First-principles data

With r2SCAN meta-GGA, we obtain for V8Cr in I4/mmm an E_form of 0.01 eV per atom.